amorphous Ga-Zn oxide (Ga:Zn = 1:1), O atom (neighbours Ga at 1.82 Å (which has 3 O), Ga at 1.88 Å (4 O), Zn at 2.03 Å (3 O); 2.59 Å from the defect) at an O vacancy (charge +1; the missing O was bonded to 2 Ga and 2 Zn; nearest metals Ga at 1.9 Å, Zn at 1.9 Å, Zn at 2.5 Å, Zn at 3.0 Å and Ga at 3.1 Å); LAK on r2SCAN geometries (remark: a learned potential made the glass; this form is never the stable one in HSE06); Ns↑ − Ns↓ in the atom's PAW sphere 0.010 electrons; spin-up minus spin-down p occupancy of the atom's PAW sphere 0.077 electrons
InGaZnO4 in the amorphous phase, In atom (neighbours O at 2.08, 2.17, 2.35 and 2.48 Å; nearest metal Ga at 2.97 Å; 1.99 Å from the defect) with the most spin in its sphere at an O vacancy holding one H (charge 0; as H on metal; the missing O was bonded to 1 In, 1 Ga and 1 Zn; nearest metals Ga at 1.8 Å, In at 2.0 Å, Zn at 2.5 Å, Zn at 2.8 Å and Ga at 3.6 Å); DFT-r2SCAN (remark: a learned potential made the glass; it may ionize in a larger cell; this form is never the stable one in HSE06); Ns↑ − Ns↓ in the atom's PAW sphere 0.177 electrons; spin-up minus spin-down p occupancy of the atom's PAW sphere 0.071 electrons; d-orbital spin population in the atom's PAW sphere 0.007 electrons
amorphous In-Ga-Zn oxide (In:Ga:Zn = 1:4:1), O atom (neighbours Ga at 1.87 Å (which has 4 O), Ga at 1.89 Å (3 O), Ga at 2.00 Å (4 O); 2.84 Å from the defect) at an O vacancy (charge +1; the missing O was bonded to 3 Ga; nearest metals Ga at 1.7 Å, Ga at 1.9 Å, Ga at 2.6 Å, Zn at 3.4 Å and Ga at 3.4 Å); HSE06 on r2SCAN geometries (remark: a learned potential made the glass; this form is never the stable one in HSE06); Ns↑ − Ns↓ in the atom's PAW sphere 0.008 electrons; spin-up minus spin-down p occupancy of the atom's PAW sphere 0.085 electrons
a-GaZnO (Ga:Zn = 5:1), O atom (neighbours Ga at 1.86 Å (which has 4 O), Ga at 1.93 Å (4 O), Zn at 2.11 Å (4 O); 2.71 Å from the defect) at an O vacancy (charge +1; the missing O was bonded to 3 Ga; nearest metals Ga at 1.9 Å, Ga at 2.1 Å, Ga at 2.2 Å, Zn at 2.9 Å and Ga at 3.0 Å); LAK on r2SCAN geometries (remark: a learned potential made the glass; it may ionize in a larger cell; this form is never the stable one in HSE06); Ns↑ − Ns↓ in the atom's PAW sphere 0.015 electrons; spin-up minus spin-down p occupancy of the atom's PAW sphere 0.049 electrons
amorphous mixed oxide of indium, gallium and zinc in the atomic proportions 1:1:2, O atom (neighbours Zn at 1.93 Å (which has 4 O), In at 2.09 Å (6 O), In at 2.22 Å (6 O); 3.24 Å from the defect) at an O vacancy (charge +1; the missing O was bonded to 1 In and 2 Zn; nearest metals Zn at 1.9 Å, In at 2.0 Å, Zn at 2.4 Å, Zn at 2.8 Å and In at 3.4 Å); DFT-r2SCAN (remark: a learned potential made the glass; this form is never the stable one in HSE06); Ns↑ − Ns↓ in the atom's PAW sphere 0.005 electrons; spin-up minus spin-down p occupancy of the atom's PAW sphere 0.059 electrons
amorphous mixed oxide of indium, gallium and zinc in the atomic proportions 3:2:1, O atom (neighbours Ga at 1.90 Å (which has 4 O), In at 2.14 Å (5 O), In at 2.19 Å (6 O); 3.43 Å from the defect) at an O vacancy (charge +1; the missing O was bonded to 1 In, 1 Ga and 2 Zn; nearest metals Ga at 1.9 Å, Zn at 2.2 Å, Zn at 2.2 Å, In at 2.4 Å and In at 3.5 Å); HSE06 on r2SCAN geometries (remark: a learned potential made the glass; it may ionize in a larger cell; this form is never the stable one in HSE06); Ns↑ − Ns↓ in the atom's PAW sphere 0.009 electrons; spin-up minus spin-down p occupancy of the atom's PAW sphere 0.072 electrons
amorphous mixed oxide of indium, gallium and zinc in the atomic proportions 2:1:3, Zn atom (neighbours O at 1.92, 1.94 and 2.00 Å; nearest metal Ga at 2.86 Å; 3.33 Å from the defect) at an O vacancy holding one H (charge 0; as H on metal; the missing O was bonded to 1 In and 3 Zn; nearest metals Zn at 1.9 Å, Zn at 2.2 Å, In at 2.2 Å, Zn at 2.4 Å and Zn at 3.2 Å); DFT-r2SCAN (remark: a learned potential made the glass; it may ionize in a larger cell; this form is never the stable one in HSE06); Ns↑ − Ns↓ in the atom's PAW sphere 0.018 electrons; spin-up minus spin-down p occupancy of the atom's PAW sphere 0.028 electrons; d-orbital spin population in the atom's PAW sphere 0.019 electrons
amorphous In-Ga-Zn oxide (In:Ga:Zn = 5:1:6), H atom (neighbours Zn at 1.78 Å (which has 4 O), Zn at 1.80 Å (4 O), In at 2.09 Å (4 O); nearest O at 2.27 and 2.37 Å) with the most spin in its sphere at interstitial H (charge 0; as H on metal; nearest metals Zn at 1.8 Å, Zn at 1.8 Å, In at 2.1 Å, Zn at 2.9 Å and In at 3.5 Å); DFT-r2SCAN (remark: a learned potential made the glass; the structure isn't a minimum in HSE06; this form is never the stable one in HSE06); Ns↑ − Ns↓ in the atom's PAW sphere 0.135 electrons
amorphous In-Ga-Zn oxide (In:Ga:Zn = 1:2:1), O atom (neighbours In at 2.07 Å (which has 5 O), In at 2.09 Å (5 O), In at 2.24 Å (5 O); 3.09 Å from the defect) at an O vacancy holding two H (charge +1; as H2; the missing O was bonded to 2 In, 1 Ga and 1 Zn; nearest metals Zn at 2.3 Å, In at 2.3 Å, In at 2.5 Å, Ga at 2.5 Å and In at 3.3 Å); HSE06 on r2SCAN geometries (remark: a learned potential made the glass; this form is never the stable one in HSE06); Ns↑ − Ns↓ in the atom's PAW sphere 0.002 electrons; spin-up minus spin-down p occupancy of the atom's PAW sphere 0.040 electrons
a-GaZnO (Ga:Zn = 2:1), Ga atom (neighbours O at 1.82, 1.95, 1.96, 2.01 and 2.10 Å; nearest metal Ga at 3.00 Å; 5.12 Å from the defect) at an O vacancy (charge +1; the missing O was bonded to 3 Ga; nearest metals Ga at 1.7 Å, Ga at 2.4 Å, Zn at 3.3 Å, Zn at 3.4 Å and Ga at 3.5 Å); HSE06 on r2SCAN geometries (remark: a learned potential made the glass; this form is never the stable one in HSE06); Ns↑ − Ns↓ in the atom's PAW sphere 0.001 electrons; spin-up minus spin-down p occupancy of the atom's PAW sphere 0.001 electrons; d-orbital spin population in the atom's PAW sphere 0.000 electrons
a-InGaO (In:Ga = 1:5), Ga atom (neighbours O at 1.84, 1.88, 1.99, 1.99 and 2.05 Å; nearest metal Ga at 2.78 Å; 4.8 Å from the defect) at an O vacancy (charge +1; the missing O was bonded to 3 Ga; nearest metals Ga at 1.8 Å, Ga at 1.8 Å, Ga at 2.0 Å, Ga at 3.3 Å and Ga at 3.5 Å); HSE06 on r2SCAN geometries (remark: a learned potential made the glass; this form is never the stable one in HSE06); Ns↑ − Ns↓ in the atom's PAW sphere 0.002 electrons; spin-up minus spin-down p occupancy of the atom's PAW sphere 0.003 electrons; d-orbital spin population in the atom's PAW sphere 0.001 electrons
a-InZnO (In:Zn = 1:3), H atom (neighbours Zn at 1.67 Å (which has 2 O), Zn at 1.77 Å (4 O); nearest O at 2.30 and 2.66 Å) at an O vacancy holding two H (charge +1; as two H on metals; the missing O was bonded to 4 Zn; nearest metals Zn at 1.7 Å, Zn at 2.0 Å, Zn at 2.5 Å, Zn at 3.2 Å and Zn at 3.5 Å); LAK on r2SCAN geometries (remark: a learned potential made the glass; the structure isn't a minimum in HSE06; this form is never the stable one in HSE06); Ns↑ − Ns↓ in the atom's PAW sphere 0.091 electrons